{"formula": "clean Ag(111)", "case": "ordered monolayer of the thiol C6H6S (R-SH → RS* + ½ H2, R = phenyl)", "xc": "rev-vdW-DF2", "remark": "not checked against measurements; without the metal adatoms that real thiolates bind; a small difference, which magnifies errors", "reaction energy per added molecule (on going from 3.47 to 3.97 per nm², negative if favourable) [eV]": -0.9, "reaction energy per added molecule (on going from 3.97 to 4.63 per nm², negative if favourable) [eV]": -1.0}
{"formula": "amorphous HfO2 with 6.7 OH per nm²", "case": "inhibitor layer of aniline (bound by aniline + OH* → C6H6N* + H2O), 1.19 nm² cell", "xc": "ωB97M-V//r²SCAN+rVV10", "remark": "r2SCAN+rVV10 missed its lab check on layers' densities and losses; one patch of a glass that a learned potential made", "reaction energy per added molecule (from 0 to 0.8 per nm²) [eV]": 0.19, "reaction energy per added molecule (from 0.8 to 1.7 per nm²) [eV]": 0.17, "reaction energy per added molecule (from 1.7 to 2.5 per nm²) [eV]": 0.21, "reaction energy per added molecule (from 2.5 to 3.3 per nm²) [eV]": 0.26}
{"formula": "a-Al2O3 with a surface OH coverage of 7.2 per nm²", "case": "inhibitor layer of HCOOH (bound by HCOOH + OH* → CHO2* + H2O), 1.11 nm² of surface per supercell", "xc": "ωB97M-V//r²SCAN+rVV10", "remark": "r2SCAN+rVV10 missed its lab check on layers' densities and losses; one patch of a glass that a learned potential made; sensitive to the site; the slab has a lower form", "reaction energy per added molecule (from 0 to 0.9 per nm²) [eV]": -0.72, "reaction energy per added molecule (from 0.9 to 1.8 per nm²) [eV]": -0.76, "reaction energy per added molecule (from 1.8 to 2.7 per nm²) [eV]": -0.11, "reaction energy per added molecule (from 2.7 to 3.6 per nm²) [eV]": -0.37, "reaction energy per added molecule (from 3.6 to 4.5 per nm²) [eV]": -0.10, "reaction energy per added molecule (from 4.5 to 5.4 per nm²) [eV]": 0.33}
{"formula": "bare TiN(100)", "case": "inhibitor layer of trimethoxy(propyl)silane (bound by Si(nPr)(OMe)3 → SiC5H13O2* + CH3O*), 1.78 nm² cell", "xc": "optB88-vdW//r²SCAN+rVV10", "remark": "r2SCAN+rVV10 missed its lab check on layers' densities and losses; its electronic state is in doubt", "reaction energy per added molecule (from 0 to 0.6 per nm²) [eV]": -1.81, "reaction energy per added molecule (from 0.6 to 1.1 per nm²) [eV]": -2.04, "reaction energy per added molecule (from 1.1 to 1.7 per nm²) [eV]": -1.72, "reaction energy per added molecule (from 1.7 to 2.2 per nm²) [eV]": -0.05}
{"formula": "clean Co(0001)", "case": "ordered monolayer of the carboxylic acid C12H24O2 (R-COOH → RCOO* + ½ H2, R = undecyl)", "xc": "optB88-vdW on rev-vdW-DF2 geometries", "remark": "not checked against measurements; a small difference, which magnifies errors", "reaction energy per added molecule (on going from 3.81 to 4.76 per nm², negative if favourable) [eV]": -2.6, "reaction energy per added molecule (on going from 4.76 to 5.44 per nm², negative if favourable) [eV]": -2.0}
{"formula": "clean Ru(0001)", "case": "ordered monolayer of the amine C4H11N (R-NH2 → RNH2*, R = butyl)", "xc": "rev-vdW-DF2", "remark": "not checked against measurements; a small difference, which magnifies errors", "reaction energy per added molecule (on going from 3.97 to 4.54 per nm², negative if favourable) [eV]": -0.9, "reaction energy per added molecule (on going from 4.54 to 5.29 per nm², negative if favourable) [eV]": -1.2}
{"formula": "clean W(110)", "case": "inhibitor layer of imidazole (bound by imidazole → C3H3N2* + ½ H2), 1.48 nm² of surface per supercell", "xc": "r²SCAN+rVV10", "remark": "this method missed its lab check on layers' densities and losses", "reaction energy per added molecule (from 4 to 4.7 per nm²) [eV]": -1.60, "reaction energy per added molecule (from 4.7 to 5.4 per nm²) [eV]": -0.99, "reaction energy per added molecule (from 5.4 to 6.1 per nm²) [eV]": -0.48, "reaction energy per added molecule (from 6.1 to 6.7 per nm²) [eV]": 0.87}
{"formula": "methylated amorphous SiO2 (a model of SiOCH), with 2.8 Si-CH3 and 1.4 OH per nm²", "case": "inhibitor layer of phenylphosphonic acid (bound by PhPO3H2 + OH* → PC6H6O3* + H2O), 1.45 nm² cell", "xc": "HSE06-D3(BJ)//r²SCAN+rVV10", "remark": "r2SCAN+rVV10 missed its lab check on layers' densities and losses; another form might fill its gaps; one patch of a glass that a learned potential made; the slab may have a lower form; this layer may not form", "reaction energy per added molecule (from 0 to 0.7 per nm²) [eV]": -0.73, "reaction energy per added molecule (from 0.7 to 1.4 per nm²) [eV]": 0.29}
{"formula": "amorphous Si3N4 with 4.3 NH2 and 4.3 NH per nm²", "case": "inhibitor layer of imidazole (bound by imidazole → C3H3N2* + H*, opening a bond of the surface), 1.16 nm² cell", "xc": "HSE06-D3(BJ)//r²SCAN+rVV10", "remark": "r2SCAN+rVV10 missed its lab check on layers' densities and losses; one patch of a glass that a learned potential made; sensitive to the site; the slab has a lower form; this layer may not form", "reaction energy per added molecule (from 0 to 0.9 per nm²) [eV]": -1.42}
{"formula": "clean Cu(111)", "case": "inhibitor layer of benzotriazole (bound by benzotriazole → C6H4N3* + ½ H2), 1.48 nm² of surface per supercell", "xc": "rev-vdW-DF2//r²SCAN+rVV10", "remark": "r2SCAN+rVV10 missed its lab check on layers' densities and losses", "reaction energy per added molecule (from 4 to 4.7 per nm²) [eV]": -0.66, "reaction energy per added molecule (from 4.7 to 5.4 per nm²) [eV]": 0.74}
{"formula": "clean monoclinic ZrO2(-111)", "case": "ordered monolayer of the amine C18H39N (R-NH2 → RNH2*, R = octadecyl)", "xc": "BEEF-vdW on rev-vdW-DF2 geometries", "remark": "not checked against measurements; a small difference, which magnifies errors", "reaction energy per added molecule (on going from 2.25 to 4.51 per nm², negative if favourable) [eV]": -1.0}
{"formula": "hydroxylated hexagonal La2O3(0001) (10.0 OH/nm²)", "case": "inhibitor layer of butanethiol (bound by BuSH + OH* → C4H9S* + H2O), 1.20 nm² of surface per supercell", "xc": "ωB97M-V//r²SCAN+rVV10", "remark": "r2SCAN+rVV10 missed its lab check on layers' densities and losses; the slab has a lower form", "reaction energy per added molecule (from 5 to 5.8 per nm²) [eV]": 0.00, "reaction energy per added molecule (from 5.8 to 6.7 per nm²) [eV]": 0.96}
{"formula": "clean Mo(110)", "case": "inhibitor layer of benzotriazole (bound by benzotriazole → C6H5N3*), 1.54 nm² of surface per supercell", "xc": "rev-vdW-DF2//r²SCAN+rVV10", "remark": "r2SCAN+rVV10 missed its lab check on layers' densities and losses; sensitive to the site", "reaction energy per added molecule (from 0 to 0.7 per nm²) [eV]": -5.77, "reaction energy per added molecule (from 0.7 to 1.3 per nm²) [eV]": -5.57, "reaction energy per added molecule (from 1.3 to 2 per nm²) [eV]": -5.38, "reaction energy per added molecule (from 2 to 2.6 per nm²) [eV]": -2.39}
{"formula": "TiO2(101) (anatase, clean surface)", "case": "ordered monolayer of the carboxylic acid C5H10O2 (R-COOH → RCOO* + H*, R = butyl, H* on a surface anion)", "xc": "optB88-vdW on rev-vdW-DF2 geometries", "remark": "not checked against measurements; a small difference, which magnifies errors; at one density or more, protons moved, so the layer isn't quite the equation's product", "reaction energy per added molecule (on going from 3.45 to 5.17 per nm², negative if favourable) [eV]": -1.6}
{"formula": "pristine Cu2O(111)", "case": "ordered monolayer of the carboxylic acid C13H26O2 (R-COOH → RCOO* + H*, R = dodecyl, H* on a surface anion)", "xc": "r²SCAN+rVV10 on rev-vdW-DF2 geometries", "remark": "not checked against measurements; a non-stoichiometric surface may be more stable; a small difference, which magnifies errors; at one density or more, not every molecule is bonded to the surface; at one density or more, protons moved, so the layer isn't quite the equation's product; at one density or more, includes a rearrangement of the surface", "reaction energy per added molecule (on going from 3.23 to 4.84 per nm², negative if favourable) [eV]": -2.1}
{"formula": "clean monoclinic WO3(001)", "case": "ordered monolayer of the amine C8H19N (R-NH2 → RNH2*, R = octyl)", "xc": "optB88-vdW on rev-vdW-DF2 geometries", "remark": "not checked against measurements; a small difference, which magnifies errors", "reaction energy per added molecule (on going from 1.84 to 3.69 per nm², negative if favourable) [eV]": -2.5}